DFT results

Crystal; Functional; Remark; Segregation energy relative to the same defect in bulk TiN (negative = favourable) [eV]
diffusion of the N self-interstitial along the Σ13 (510)[001] symmetric tilt grain boundary in rock-salt TiN; r²SCAN; not checked against measurements; -4.88